DFT results

Within r²SCAN+rVV10 on a learned potential's paths, As migration by the interstitial mechanism in CdGa2SnAs4 [I-42m] (path: the easiest) is found to have an Em of 0.50 eV.